Calculated properties

Calculations on the Oᵢ–Hᵢ complex in α-aluminium oxide (charge 0, spin 1/2, about C1 symmetry, nucleus: Al with 6 O at 1.84 to 2.06 Å, 1.89 Å from the atom with the most spin) with hybrid DFT (HSE06) (remark: this charge is never the stable one; the sign means little, as η is near 1) yield an aluminum-27 nuclear quadrupole coupling eQV_zz/h of -5.42 MHz and a η_EFG of 0.95. Calculations on the Ge(N) defect in wurtzite aluminum nitride (P6₃mc) (charge 0, spin 1/2, about C1 symmetry, nucleus: Al with 3 N at 1.88 to 1.89 Å and 1 Ge at 2.26 Å, 2.26 Å from the atom with the most spin) with hybrid DFT (HSE06) yield an aluminum-27 nuclear quadrupole coupling eQV_zz/h of 3.30 MHz, a η_EFG of 0.45, a spin density integrated over the atom's Voronoi cell of 0.005 electrons, a s-projected spin magnetization within the atom's PAW sphere of -0.002 electrons, a PAW-sphere p spin population of the atom of -0.002 electrons and a d-projected spin magnetization within the atom's PAW sphere of 0.002 electrons.